Simulation summary

GaN (gallium nitride), Be–F complex (Be_Ga–F_i), charge 0, C1 symmetry, atom: the defect's F, with 1 N and 1 Be as neighbours
functional: r2SCAN meta-GGA
N-F-Be angle: 141 deg